When gaseous AlMe3 (name: trimethylaluminium (TMA)) is calculated with ωB97M-V//ωB97X-D3(BJ), the ionization energy without geometry relaxation is 9.79 eV and the adiabatic IE is 8.90 eV.